At the HSE level, Zn2Ge2P2SbAs (No. 1) (under biaxial strain of +1.6% in the (001) plane) shows a longest Zn bond length in the first coordination shell of 2.638 Å and a strain component in the direction normal to (001) of -1.484 %.